Computed values

We ran r²SCAN on carbon substituting for silicon with added hydrogen close to the interface of SiO2 with the (0001) and (000-1) faces of 4H-SiC (at a depth of 1.4 Å in 4H-SiC, measured from interface 2 between its C face (000-1) and SiO2) (remark: one site in one model; the same calculation in HSE06 missed its lab check) and found that its transition level above valence band of 4H-SiC (+1/0) is 1.23 eV and its transition level above valence band of 4H-SiC (0/-1) is 2.32 eV.